Computed values

With rev-vdW-DF2, we obtain for BN in No. 187 (remark: doubtful) a hole eff. mass (directional harmonic avg.) of 0.932 m₀.
Calculations on C4F6 in No. 166 (at 3 GPa) with r²SCAN+D3(BJ) yield an average volume per atom of 11.3 Å^3/atom.
With hybrid DFT (HSE06), we obtain for RbTe in No. 189 (at 0.5 GPa) a theoretical minimum direct band gap of 1.790 eV and a hole eff. mass (directional harmonic avg.) of 1.266 m₀.
Calculations on Zr6PtSe2 in P-62m with SevenNet-l3i5 (machine-learned potential) (remark: without LO-TO splitting) yield a highest phonon wavenumber at q = 0 (without LO–TO splitting) of 226 1/cm.
With r²SCAN+SOC, we obtain for CdMg5 in No. 38 (on the lattice of Mg5In) a density of electronic states g(E) within roughly 0.2 eV on either side of the Fermi level of 0.327 states/eV per atom.
With rev-vdW-DF2, we obtain for In3GaSe3S in Cm (+1% biaxial strain in the (100) plane) an average volume per atom of 28.1 Å^3/atom.
With CAM-B3LYP, we obtain for Hg3Mg2Te5 in No. 119 (remark: doubtful: the k-mesh, or the interpolation on it, may be too coarse) a theoretical minimum direct band gap of 4.051 eV.
With DFT (r2SCAN), we obtain for OsGaO4 in P21/c a theoretical VBM–CBM gap of 0.00 eV.
With DFT (r2SCAN), we obtain for AsCu3S3Se in No. 8 (-1.5% biaxial strain in the (010) plane) a distance from S to its farthest first-shell neighbor of 2.297 angstrom and a strain along the (010) plane normal of 1.312 %.
With r²SCAN+D3(BJ)+SOC, we obtain for C28H10F8Se4 in No. 14 (on the lattice of C28H10F8S4) (remark: doubtful) a CBM effective mass of 3.51 m₀.
Calculations on CTe2 in No. 136 (at 0.5 GPa) with PBEsol+D3(BJ) (remark: doubtful: the gap is so narrow that the bands may be inverted) yield a CBM effective mass of 0.30 m₀.
With r²SCAN+D3(BJ), we obtain for SSe in No. 1 (+3% biaxial strain in the (001) plane, other dimensions held) (remark: doubtful: it relaxed to a cell whose proportions differ from the given one's by over 8%) a CBM effective mass of 0.46 m₀.